Computed values

- In2Ga4P3As3 (P1, no. 1), neutral arsenic vacancy (next to 3 Ga and 1 In), supercell of 24 atoms: r2SCAN meta-GGA mean outward shift of the defect site's first shell of neighbours -0.134 Å, largest shift of a host atom 0.951 Å
- B2 PdCu (Pm-3m), Mo substituting for Pd, 1 in 16: DFT (PBEsol) lattice constant a 2.963 Å, mean distance from the doped site to its 8 nearest neighbours 2.578 Å, change in volume per atom 0.073 %
- Li2CaBr4 (C2/m, no. 12), tellurium replacing bromine (3-fold site), substitution level 1/20: mBEEF net spin moment of the cell 1 μB, largest spin moment on one atom 0.474 μB
- AgGaP2Se6 (P-31c), Sn substituting for Ga, 1 in 4: r2SCAN+D3(BJ) substitution energy 0.70 eV
- K3TcC4N4O2 (P-1, no. 2), neutral potassium vacancy (6-fold site), supercell of 28 atoms: r2SCAN meta-GGA mean outward shift of the defect site's first shell of neighbours 0.102 Å, largest shift of a host atom 0.186 Å
- Au4Cu3In (C2/m, no. 12), neutral antisite copper on the gold sublattice, supercell of 32 atoms: DFT (PBEsol) (remark: doubtful: it relaxed to a cell whose proportions differ from the given one's by over 8%) density of states within about 0.4 eV of the Fermi level 0.293 states/eV per atom
- In4Bi3 (R-3, no. 148), neutral interstitial carbon, 28-atom cell, In-rich growth conditions: DFT-LDA (remark: doubtful: it includes the strain energy of another functional's geometry) defect formation energy 3.02 eV
- Cs4Au2AsBi (Amm2, no. 38), antimony replacing bismuth, substitution level 1/4: HSE06 hybrid DFT calculated widest gap near the Fermi level 1.498 eV, calculated gap between filled and empty levels 1.498 eV